DFT results

C$_{32}$H$_{28}$F$_6$N$_8$O$_4$Zn (P$\bar{1}$, triclinic)
functional: r2SCAN+rVV10
mean atoms-in-molecules (AIM) basin volume for Zn: 9.0 Å^3
mean atoms-in-molecules (AIM) basin volume for C: 9.5 Å^3
mean atoms-in-molecules (AIM) basin volume for O: 17.7 Å^3
mean atoms-in-molecules (AIM) basin volume for N: 11.9 Å^3
mean atoms-in-molecules (AIM) basin volume for H: 6.3 Å^3
mean atoms-in-molecules (AIM) basin volume for F: 15.1 Å^3

LiRuCl$_2$F$_4$ (P$\bar{4}$2$_1$m, tetragonal)
functional: r2SCAN+rVV10
mean atoms-in-molecules (AIM) basin volume for Li: 3.1 Å^3
mean atoms-in-molecules (AIM) basin volume for Ru: 10.3 Å^3
mean atoms-in-molecules (AIM) basin volume for Cl: 25.3 Å^3
mean atoms-in-molecules (AIM) basin volume for F: 13.6 Å^3

VTeSe$_4$ (C2/m, monoclinic)
functional: r2SCAN+rVV10
mean atoms-in-molecules (AIM) basin volume for V: 10.4 Å^3
mean atoms-in-molecules (AIM) basin volume for Te: 20.8 Å^3
mean atoms-in-molecules (AIM) basin volume for Se: 28.7 Å^3

LaMgAg2Al2 (P-3m1)
functional: r²SCAN
mean atoms-in-molecules (AIM) basin volume for La: 25.1 Å^3
mean atoms-in-molecules (AIM) basin volume for Mg: 6.3 Å^3
mean atoms-in-molecules (AIM) basin volume for Ag: 30.7 Å^3
mean atoms-in-molecules (AIM) basin volume for Al: 18.4 Å^3

HfRh intermetallic (Pnma, orthorhombic)
functional: r²SCAN
mean atoms-in-molecules (AIM) basin volume for Hf: 13.7 Å^3
mean atoms-in-molecules (AIM) basin volume for Rh: 21.6 Å^3

cerium platinum silicide (CePtSi$_2$) (Cmcm, orthorhombic)
functional: r²SCAN
mean atoms-in-molecules (AIM) basin volume for Ce: 20.3 Å^3
mean atoms-in-molecules (AIM) basin volume for Pt: 24.2 Å^3
mean atoms-in-molecules (AIM) basin volume for Si: 15.8 Å^3

LaFe$_2$In intermetallic (Pmma, orthorhombic)
functional: r²SCAN
mean atoms-in-molecules (AIM) basin volume for La: 23.8 Å^3
mean atoms-in-molecules (AIM) basin volume for Fe: 15.4 Å^3
mean atoms-in-molecules (AIM) basin volume for In: 28.4 Å^3

Bi$_2$CuSbS$_5$ (Cmc2$_1$, orthorhombic)
functional: r²SCAN
mean atoms-in-molecules (AIM) basin volume for Bi: 23.8 Å^3
mean atoms-in-molecules (AIM) basin volume for Cu: 13.8 Å^3
mean atoms-in-molecules (AIM) basin volume for Sb: 21.0 Å^3
mean atoms-in-molecules (AIM) basin volume for S: 25.9 Å^3

KFe(NO3)(PO4) (P-1)
functional: r2SCAN+U
mean atoms-in-molecules (AIM) basin volume for K: 21.0 Å^3
mean atoms-in-molecules (AIM) basin volume for Fe: 7.9 Å^3
mean atoms-in-molecules (AIM) basin volume for P: 2.8 Å^3
mean atoms-in-molecules (AIM) basin volume for N: 5.6 Å^3
mean atoms-in-molecules (AIM) basin volume for O: 15.4 Å^3

CaLa intermetallic (Pmmn, orthorhombic)
functional: r²SCAN
mean atoms-in-molecules (AIM) basin volume for Ca: 23.3 Å^3
mean atoms-in-molecules (AIM) basin volume for La: 57.0 Å^3

Mg(XeF$_2$)$_2$(AsF$_6$)$_2$ (Pbam, orthorhombic)
functional: r2SCAN+rVV10
mean atoms-in-molecules (AIM) basin volume for Mg: 4.6 Å^3
mean atoms-in-molecules (AIM) basin volume for As: 5.0 Å^3
mean atoms-in-molecules (AIM) basin volume for Xe: 32.1 Å^3
mean atoms-in-molecules (AIM) basin volume for F: 14.7 Å^3

C$_2$H$_5$KN$_3$O$_3$PS$_2$ (P$\bar{1}$, triclinic)
functional: r2SCAN+rVV10
mean atoms-in-molecules (AIM) basin volume for K: 21.1 Å^3
mean atoms-in-molecules (AIM) basin volume for C: 4.1 Å^3
mean atoms-in-molecules (AIM) basin volume for P: 6.7 Å^3
mean atoms-in-molecules (AIM) basin volume for O: 18.5 Å^3
mean atoms-in-molecules (AIM) basin volume for N: 14.4 Å^3
mean atoms-in-molecules (AIM) basin volume for H: 2.3 Å^3

SrCa$_2$SiO (P4/mmm, tetragonal)
functional: r²SCAN
mean atoms-in-molecules (AIM) basin volume for Sr: 18.7 Å^3
mean atoms-in-molecules (AIM) basin volume for Ca: 14.7 Å^3
mean atoms-in-molecules (AIM) basin volume for Si: 48.2 Å^3
mean atoms-in-molecules (AIM) basin volume for O: 15.4 Å^3

beta-Bi$_5$O$_7$I
functional: r2SCAN+rVV10
mean atoms-in-molecules (AIM) basin volume for Bi: 20.3 Å^3
mean atoms-in-molecules (AIM) basin volume for O: 13.8 Å^3
mean atoms-in-molecules (AIM) basin volume for I: 45.5 Å^3

rubidium silver strontium chloride (Rb$_2$AgSrCl$_5$) (Cmc2$_1$, orthorhombic)
functional: r2SCAN+rVV10
mean atoms-in-molecules (AIM) basin volume for Rb: 27.0 Å^3
mean atoms-in-molecules (AIM) basin volume for Ag: 23.1 Å^3
mean atoms-in-molecules (AIM) basin volume for Sr: 18.8 Å^3
mean atoms-in-molecules (AIM) basin volume for Cl: 33.5 Å^3

YCuAl11 (C2/m)
functional: r²SCAN
mean atoms-in-molecules (AIM) basin volume for Y: 16.7 Å^3
mean atoms-in-molecules (AIM) basin volume for Cu: 19.9 Å^3
mean atoms-in-molecules (AIM) basin volume for Al: 16.5 Å^3